According to GGA-PBE, the point defect V$_{As}^{0}$ (site 2 of 3) in ordered In$_{0.75}$Ga$_{0.25}$P$_{0.25}$As$_{0.75}$ (Pm) (supercell size: 32 atoms, reference: pure elements) (remark: doubtful) has a formation energy of 2.5 eV.